DFT results

We ran PET-OMat-S (machine-learned potential) on neutral C at an interstitial site in Ba$_{2}$AgCu in No. 2 (pure-element reservoirs, 32-atom supercell) and found that its ΔE$_{f}$ is 1.82 eV. We ran rVV10 on a neutral H interstitial in Sc4GaAl3N8 in Cm (32-atom cell, from the pure elements) (remark: doubtful: it includes the strain energy of another functional's geometry) and found that its ΔE$_{f}$ is 1.96 eV. We ran HSE on a neutral Mg monovacancy in MgLa$_{2}$InN in No. 123 (pure-element reservoirs, 30-atom supercell) (remark: doubtful: it includes the strain energy of another functional's geometry) and found that its ΔE$_{f}$ is 1.44 eV. We ran GGA-PBEsol on a neutral Ca antisite on the Ba site in ordered Ba$_{0.5}$Ca$_{0.5}$N$_{2}$ in No. 5 (pure-element reservoirs, 24-atom supercell) and found that its ΔE$_{f}$ is 0.30 eV.